formula; space group; system; method; result
CrB2; R-3m; spin-orbit: if heavy; phonons alone in r2SCAN, at 300 K; "r2SCAN electron-phonon resistivity at room temperature, SOC-corrected where applicable 12.34 uOhm cm; electron MFP at room temperature (r²SCAN, incl. SOC correction if any) 9.2 nm"
Pt₃B₂ (platinum boride); R3̄c, #167; spin-orbit: if heavy; the Boltzmann equation for a metal (on r2SCAN's electron-phonon coupling, with PBEsol's spin-orbit correction); "r2SCAN electron-phonon resistivity at room temperature, SOC-corrected where applicable 11.60 uOhm cm; ρ_ph(300 K) along the best-conducting direction (r2SCAN, SOC-corrected where applicable) 10.06 uOhm cm; maximum-to-minimum directional resistivity ratio from r2SCAN with any spin-orbit coupling correction 1.25; electron MFP at room temperature (r²SCAN, incl. SOC correction if any) 18.1 nm; Drude scattering time τ at room temperature 18.7 fs; 300 K resistivity of 8-nm-wide square nanowires from r2SCAN, corrected for spin-orbit interaction where applicable 32.6 uOhm cm"
Pt2Mo-type MoNi₂; Immm, #71; spin-orbit: if heavy; phonons alone in r2SCAN, at 300 K; "r2SCAN electron-phonon resistivity at room temperature, SOC-corrected where applicable 16.05 uOhm cm; electron MFP at room temperature (r²SCAN, incl. SOC correction if any) 5.8 nm"
Ca₂Sc₃N₄ (calcium scandium nitride); R3̄m, #166; spin-orbit: if heavy; phonons alone in r2SCAN, at 300 K; "r2SCAN electron-phonon resistivity at room temperature, SOC-corrected where applicable 6.68 uOhm cm; electron MFP at room temperature (r²SCAN, incl. SOC correction if any) 100.5 nm"
Sc3SnN; Pm-3m; spin-orbit: if heavy; the Boltzmann equation for a metal (on r2SCAN's electron-phonon coupling, with PBEsol's spin-orbit correction); "r2SCAN electron-phonon resistivity at room temperature, SOC-corrected where applicable 31.45 uOhm cm; ρ_ph(300 K) along the best-conducting direction (r2SCAN, SOC-corrected where applicable) 31.45 uOhm cm; maximum-to-minimum directional resistivity ratio from r2SCAN with any spin-orbit coupling correction 1.00; electron MFP at room temperature (r²SCAN, incl. SOC correction if any) 4.7 nm; Drude scattering time τ at room temperature 11.1 fs; 300 K resistivity of 8-nm-wide square nanowires from r2SCAN, corrected for spin-orbit interaction where applicable 52.1 uOhm cm"
YGaH (yttrium gallium hydride); Cmcm, #63; spin-orbit: if heavy; phonons alone in r2SCAN, at 300 K; "r2SCAN electron-phonon resistivity at room temperature, SOC-corrected where applicable 28.91 uOhm cm; electron MFP at room temperature (r²SCAN, incl. SOC correction if any) 6.1 nm"
NbRu₃RhGa₃ intermetallic; R3̄m, #166; spin-orbit: if heavy; phonons alone in r2SCAN, at 300 K; "r2SCAN electron-phonon resistivity at room temperature, SOC-corrected where applicable 11.75 uOhm cm; electron MFP at room temperature (r²SCAN, incl. SOC correction if any) 14.2 nm"
CsIn₂SbAs; Pmmn, #59; spin-orbit: if heavy; the Boltzmann equation for a metal (on r2SCAN's electron-phonon coupling, with PBEsol's spin-orbit correction); "r2SCAN electron-phonon resistivity at room temperature, SOC-corrected where applicable 48.35 uOhm cm; e-ph-limited resistivity at room temperature, minimised over current direction 23.31 uOhm cm; ρ_max/ρ_min over crystal directions 168.65; electron MFP at room temperature (r²SCAN, incl. SOC correction if any) 8.7 nm"
TiW₃B₄ (titanium tungsten boride); Pmm2, #25; spin-orbit: if heavy; the Boltzmann equation for a metal (on r2SCAN's electron-phonon coupling, with PBEsol's spin-orbit correction); "r2SCAN electron-phonon resistivity at room temperature, SOC-corrected where applicable 17.35 uOhm cm; e-ph-limited resistivity at room temperature, minimised over current direction 13.74 uOhm cm; ρ_max/ρ_min over crystal directions 1.72; electron MFP at room temperature (r²SCAN, incl. SOC correction if any) 7.2 nm; r2SCAN Drude scattering time τ of electrons at room temperature, including any SOC correction 10.1 fs; 300 K resistivity of 8-nm-wide square nanowires from r2SCAN, corrected for spin-orbit interaction where applicable 24.8 uOhm cm"
MgTi₅B₄N₄; R3̄m, #166; spin-orbit: if heavy; phonons alone in r2SCAN, at 300 K; "r2SCAN electron-phonon resistivity at room temperature, SOC-corrected where applicable 63.62 uOhm cm; electron MFP at room temperature (r²SCAN, incl. SOC correction if any) 3.2 nm"
Cu₄AlSi (copper aluminum silicide); Amm2, #38; spin-orbit: if heavy; phonons alone in r2SCAN, at 300 K; "r2SCAN electron-phonon resistivity at room temperature, SOC-corrected where applicable 6.31 uOhm cm; electron MFP at room temperature (r²SCAN, incl. SOC correction if any) 25.7 nm"
BaInO; Pmma; spin-orbit: if heavy; phonons alone in r2SCAN, at 300 K; "r2SCAN electron-phonon resistivity at room temperature, SOC-corrected where applicable 41.03 uOhm cm; electron MFP at room temperature (r²SCAN, incl. SOC correction if any) 6.5 nm"
PtTe (platinum telluride); R3̄m, #166; spin-orbit: if heavy; the Boltzmann equation for a metal (on r2SCAN's electron-phonon coupling, with PBEsol's spin-orbit correction); "r2SCAN electron-phonon resistivity at room temperature, SOC-corrected where applicable 15.64 uOhm cm; e-ph-limited resistivity at room temperature, minimised over current direction 12.58 uOhm cm; ρ_max/ρ_min over crystal directions 2.42; electron MFP at room temperature (r²SCAN, incl. SOC correction if any) 8.7 nm; r2SCAN Drude scattering time τ of electrons at room temperature, including any SOC correction 10.6 fs; 300 K resistivity of 8-nm-wide square nanowires from r2SCAN, corrected for spin-orbit interaction where applicable 25.0 uOhm cm"
Sc₂ZnAl intermetallic; Fm3̄m, #225; spin-orbit: if heavy; phonons alone in r2SCAN, at 300 K; "r2SCAN electron-phonon resistivity at room temperature, SOC-corrected where applicable 21.28 uOhm cm; electron MFP at room temperature (r²SCAN, incl. SOC correction if any) 8.0 nm"
TaNbGeSi3; P4mm; spin-orbit: if heavy; the Boltzmann equation for a metal (on r2SCAN's electron-phonon coupling, with PBEsol's spin-orbit correction); "r2SCAN electron-phonon resistivity at room temperature, SOC-corrected where applicable 11.83 uOhm cm; ρ_ph(300 K) along the best-conducting direction (r2SCAN, SOC-corrected where applicable) 10.66 uOhm cm; maximum-to-minimum directional resistivity ratio from r2SCAN with any spin-orbit coupling correction 1.42; electron MFP at room temperature (r²SCAN, incl. SOC correction if any) 11.9 nm; r2SCAN Drude scattering time τ of electrons at room temperature, including any SOC correction 13.8 fs; 300 K resistivity of 8-nm-wide square nanowires from r2SCAN, corrected for spin-orbit interaction where applicable 27.4 uOhm cm"
NiPdP4; P2/m; spin-orbit: if heavy; phonons alone in r2SCAN, at 300 K; "r2SCAN electron-phonon resistivity at room temperature, SOC-corrected where applicable 18.55 uOhm cm; electron MFP at room temperature (r²SCAN, incl. SOC correction if any) 23.8 nm"